[DFT (LDA)] Ta10CoCu [C2/m] (remark: doubtful: it includes the strain energy of another functional's geometry): enthalpy of mixing ΔH_mix from the Cmmm end members Ta5Cu and Ta5Co = -0.774 meV/atom